Computed values

With MACE-MPA-0 (machine-learned potential), we obtain for ordered Mg0.5Cd0.5Cu2P2 (space group C2/m, No. 12) (remark: without LO-TO splitting) a highest zone-center phonon of 287 cm⁻¹.

Calculations on W3MoO12 (space group Pmm2) with CHGNet 0.3.0 (machine-learned potential) yield a volume of 14 Å³ per atom.

With DFT-r2SCAN, we obtain for Al5InP3Sb3 (space group P3m1, No. 156) (ε_biax = -0.8% in the (0001) plane) an energy relative to the unstrained cell of 1.475 meV/atom and a mean in-plane stress, positive in tension of -1.112 GPa.

Calculations on Co3CsF9Rb2 (space group C2, No. 5) with DFT-r2SCAN yield a largest spin moment on one atom of 2.780 μB.

Calculations on CuGaMn2 (space group P4/mmm, No. 123) with MS-B86bl (remark: doubtful: it includes the strain energy of another functional's geometry) yield a formation energy of -0.1 eV per atom.

Calculations on F6GaTl (space group R-3, No. 148) with DFT-HSE06 (remark: doubtful) yield a hole mass (harmonic mean over directions) of 2.065 m_e.

With DFT-r2SCAN, we obtain for Mo8V (space group I4/mmm, No. 139) a volume of 15 Å³ per atom.

With BEEF-vdW, we obtain for IrTa (space group Pnma, No. 62) a density of states within about 0.2 eV of the Fermi level of 0.539 states/eV per atom.

With PET-MAD-S 1.6+D3(BJ) (machine-learned potential), we obtain for C2H5F6N2Sb (space group P21/c) a formation energy of -1.3 eV per atom.

Calculations on C4CoLi3 (space group Immm, No. 71) with DFT-r2SCAN (remark: doubtful: two programs disagree under PBEsol) yield a lattice constant a of 3.441 Å.

With DFT-PBEsol, we obtain for MnFe6Ge6 (space group P6/mmm) (+1% uniaxial strain along [11-20]) a magnetic moment of 0.9 μB per atom.

Calculations on Cr3Pt (space group Pm-3m, No. 221) with DFT-r2SCAN (remark: without LO-TO splitting) yield a highest zone-center phonon of 273 cm⁻¹.

Calculations on scheelite-type O4SiZr (ε_biax = +0.75% in the (110) plane) with DFT-HSE06 yield a computed smallest direct gap of 6.107 eV, a hole mass (harmonic mean over directions) of 1.562 m_e, an energy relative to the unstrained cell of 1.317 meV/atom and a mean in-plane stress, positive in tension of 3.224 GPa.

Calculations on Ga3S4 (space group C2/m, No. 12) with DFT-r2SCAN yield a density of 4.300 g/cm³, a mean distance to the nearest neighbour of 2.400 Å, a lattice constant a of 12.93 Å, a lattice constant b of 3.576 Å, a lattice constant c of 6.106 Å and a mean distance from the Ga site to its 6 nearest neighbours of 2.525 Å.

Calculations on CS2Sc4Se (space group P-1, No. 2) (ε_biax = -1.2% in the (001) plane) with DFT-r2SCAN yield a longest distance from C to its first shell of neighbours of 2.384 Å and a strain normal to the (001) plane of 0.785 %.

Calculations on ordered ScPSe1.5Te1.5 (space group Pm, No. 6) (pressurized to 4 GPa) with DFT-r2SCAN yield a lattice constant a of 6.791 Å, a lattice constant b of 3.817 Å, a lattice constant c of 9.457 Å, a density of 5.465 g/cm³, a mean distance to the nearest neighbour of 2.636 Å and a mean distance from the P site to its 6 nearest neighbours of 2.743 Å.

Calculations on Co2IrZr3 (space group P-3m1, No. 164) (lattice fixed to that of Ti3IrCo2) with DFT-PBEsol yield a density of states within about 0.4 eV of the Fermi level of 0.838 states/eV per atom, a spin polarisation near the Fermi level of -0.36 % and a largest spin moment on one atom of 0.523 μB.

Calculations on ordered Na0.8Li0.2I (space group R-3m, No. 166) (ε_biax = -2% in the (11-20) plane) with DFT-PBEsol yield an electron effective mass of 0.26 electron masses.

With DFT-r2SCAN, we obtain for Fe4Sb4Se3S (space group P1) (at 5 GPa) (remark: doubtful) a hole mass (harmonic mean over directions) of 0.924 m_e.

Calculations on HfInZr2 (space group P4/mmm, No. 123) with DFT-PBEsol yield a lowest optical phonon at the zone centre (negative if imaginary) of 120.8 cm⁻¹.

With MS-PBEl, we obtain for MoN4Zr4 (space group I4/m, No. 87) (ε_biax = -0.75% in the (001) plane) a density of states within about 0.2 eV of the Fermi level of 0.207 states/eV per atom, an energy relative to the unstrained cell of 2.973 meV/atom and a mean in-plane stress, positive in tension of -4.574 GPa.

With DFT-HSE06, we obtain for As4B3Ga3Sb2 (space group P3m1, No. 156) (-3.6% biaxial strain in (0001), no Poisson relaxation) a computed band gap of 0.0 eV.

Calculations on Cs2F6NaZn (space group Fm-3m, No. 225) (ε_biax = +0.5% in the (111) plane) with r²SCAN+SOC yield an energy relative to the unstrained cell of 0.219 meV/atom and a mean in-plane stress, positive in tension of 0.401 GPa.

Calculations on Ba5Ga5Sn (space group P-6m2, No. 187) (+3.6% biaxial strain in (0001), no Poisson relaxation) with r²SCAN+D3(BJ) yield a density of states within about 0.4 eV of the Fermi level of 0.373 states/eV per atom, an energy relative to the unstrained cell of 17.22 meV/atom and a mean in-plane stress, positive in tension of 1.873 GPa.

With optB88-vdW, we obtain for ordered Sc0.75Al0.25N (space group R-3m, No. 166) a volume of 11 Å³ per atom.

Calculations on CHf6 (space group P-31m, No. 162) with PET-OMAD-S (machine-learned potential) yield a volume of 19 Å³ per atom.

Calculations on BiCa2O6Os (space group R-3, No. 148) (-3% biaxial strain in (0001), no Poisson relaxation) with DFT-r2SCAN yield an onset of strong absorption (10 per μm) of 1.690 eV, a reflectance at 589 nm of 20.09 %, a refractive index at 589 nm of 2.425, an extinction coefficient at 589 nm of 0.639, a refractive index at 193 nm of 2.058 and an extinction coefficient at 193 nm of 1.283.

Calculations on ordered Ge0.2Si0.8C (space group Cm, No. 8) with DFT-PBEsol yield a computed band gap of 1.3 eV.

With PET-MAD-S 1.6 (machine-learned potential), we obtain for B6Hf2Ta (space group P6/mmm, No. 191) an elastic constant C44 of 239.8 GPa, a Poisson's ratio (Hill average) of 0.133, a longitudinal speed of sound in a polycrystal of 6.553 km/s, a transverse speed of sound in a polycrystal of 4.265 km/s and an elastic Debye temperature of 655.6 K.

Calculations on CoP4Rh3S4 (space group R3, No. 146) with DFT (LDA) (remark: doubtful: it includes the strain energy of another functional's geometry) yield a formation energy of -0.9 eV per atom.

Calculations on ordered Mg0.5Hg0.5PbP2 (space group I-4, No. 82) (lattice fixed to that of MgHgSn2P4) with DFT-r2SCAN yield an elastic constant C33 of 90.20 GPa, an elastic constant C44 of 36.15 GPa, a Poisson's ratio (Hill average) of 0.344, a longitudinal speed of sound in a polycrystal of 4.106 km/s, a transverse speed of sound in a polycrystal of 2.001 km/s and an elastic Debye temperature of 228.4 K.

Calculations on AsMg2O6Y (space group R3, No. 146) (R3 ordering, 23% unlike pairs) with DFT (LDA) yield a computed band gap of 3.8 eV.